DFT results

* spinel dimagnesium silicate: DFT-LDA computed smallest valence-to-conduction band gap at the same k-point 4.878 eV [experiment: Mg2SiO4 (forsterite, Pnma): band gap = 8.7 eV (300 K, normal-incidence specular reflectance)]
* GaAlSb₂ in P4̄m2: DFT (PBE) K0 47 GPa
* Y₂HfGeO₇ in Cm: DFT (PBEsol) mean atomic volume 15.0 Å³ per atom
* Al₂AsSb in R3m: DFT (PBEsol) (remark: without LO-TO splitting) highest-frequency Γ mode without LO–TO splitting 356 cm-1
* KSrFe4As4 in C2/m, +1% uniaxial strain along [001]: SevenNet-0 (machine-learned potential) mean atomic volume 19.2 Å³ per atom
* SnGe₅ in Imm2, (100) biaxial strain, ε = +1.6%: DFT (PBEsol) DOS within ~0.2 eV of EF 0.050 states/eV per atom, strain energy 5.015 meV per atom, direction-averaged in-plane stress σip (positive for tension) 2.045 GPa
* Ta₆CN₅ in P2/m, external pressure of 6 GPa: DFT (PBE) mean atomic volume 10.8 Å³ per atom
* Hf2Sn2S7Te in Cm: DFT (PBEsol) ΔHf -0.87 eV/atom
* CdZnS₂ in P3m1, (101̄0) biaxial strain, ε = +2%: vdW-DF-C09 mean atomic volume 22.7 Å³ per atom
* HgZnSeTe in R3m, (0001) biaxial strain, ε = +1.2%: DFT (PBE) relative change in the (0001) interplanar spacing -0.792 %
* Mg₃CdZn₂Te₆ in P3m1: DFT (PBEsol) ΔHf -0.59 eV/atom
* Al₂TeSe in R3m: PBE+D3(BJ) (remark: without LO-TO splitting) highest-frequency Γ mode without LO–TO splitting 447 cm-1
* BiRuO3 in R3c, +2.4% uniaxial strain along [0001], other dimensions held: MACE-MPA-0 (machine-learned potential) strain energy 2.630 meV per atom, uniaxial tensile stress (negative in compression) 2.732 GPa
* β-sodium tetrathioantimonate, external pressure of 0.5 GPa: DFT (r2SCAN) lattice parameter a 7.116 angstrom, volumetric mass density 2.940 g/cc, mean nearest-neighbour (NN) spacing 2.561 angstrom, shortest bond length from S to its first coordination sphere 2.345 angstrom, maximum first-shell bond length around sulfur 2.345 angstrom, ΔV/V -2.033 % [experiment: Na3SbS4 (cubic, I-43m) at ambient pressure: a = 7.191 Å]
* LaAlSi in I41md, on the lattice of LaAlGe: DFT (PBE) computed VBM–CBM gap 0.00 eV
* Mg₂HgZnO₄ in P4mm, shear strain of +1.2% between the [110] and [001] directions: DFT (PBE) strain energy 0.202 meV per atom, shear stress component 0.459 GPa
* Hf2ZrTiS8 in P2/m, +4.5% uniaxial strain along [010]: PBE+D3(BJ) lowest ω_opt(Γ) (< 0 if imaginary) -56.88 cm-1
* SnTiTe4 in P-3m1, at 4.5 GPa: rev-vdW-DF2 DOS within ~0.2 eV of EF 0.588 states/eV per atom
* W₃VO₈ in C2/m: SCAN (remark: doubtful: it includes the strain energy of another functional's geometry) ΔHf -2.15 eV/atom
* AgAu₄Pd in P6̄m2: PET-OMat-S (machine-learned potential) (remark: without LO-TO splitting) highest-frequency Γ mode without LO–TO splitting 160 cm-1
* Mn5B3O9F in Cm: PBE+U ΔHf -2.47 eV/atom
* ScInGa2O6 in R3, +2.25% biaxial strain in the (0001) plane: DFT (PBEsol) strain energy 12.43 meV per atom, direction-averaged in-plane stress σip (positive for tension) 8.303 GPa
* molybdenum, under biaxial strain of +1.5% in the (001) plane, other dimensions fixed: optB88-vdW DOS within ~0.2 eV of EF 0.652 states/eV per atom, mean Fermi speed 7.739 10⁵ m/s
* PbCdF₄ in P4/mmm: DFT (PBE) lowest ω_opt(Γ) (< 0 if imaginary) 74.29 cm-1